| crystal | symmetry | case | method | remark | result |
|---|---|---|---|---|---|
| RuSi (ruthenium monosilicide) | Pm-3m | dissolved Ag, Δμi ≤ 0 and vacancy E_f ≥ 0 as the only bounds on the rich limits, no limits from other compounds | r²SCAN | not checked against measurements; this route is in doubt | equilibrium activation energy for diffusion by the interstitial mechanism, relative to its most stable site (Ru-rich limit) 8.02 eV; equilibrium activation energy for diffusion by the interstitial mechanism, relative to its most stable site (Si-rich limit) 7.75 eV |
| Ta (tantalum) | P4_2/mnm | dissolved Ni | r²SCAN | this method missed its lab check; this route is in doubt | activation energy for interstitial diffusion at equilibrium, referenced to the most stable site 2.78 eV |
| Mo2C (dimolybdenum carbide) | Pbcn | dissolved Re, Δμi ≤ 0 and vacancy E_f ≥ 0 as the only bounds on the rich limits, no limits from other compounds | RPBE on r2SCAN geometries | not checked against measurements | equilibrium activation energy for diffusion by the interstitial mechanism, relative to its most stable site (Mo-rich limit) 6.08 eV; equilibrium activation energy for diffusion by the interstitial mechanism, relative to its most stable site (C-rich limit) 6.36 eV |
| IrO2 (iridium oxide) | P4_2/mnm | dissolved Rh, Δμi ≤ 0 and vacancy E_f ≥ 0 as the only bounds on the rich limits, no limits from other compounds | PBEsol on r2SCAN geometries | not checked against measurements | equilibrium activation energy for diffusion by the interstitial mechanism, relative to its most stable site (Ir-rich limit) 5.55 eV; equilibrium activation energy for diffusion by the interstitial mechanism, relative to its most stable site (O-rich limit) 8.21 eV |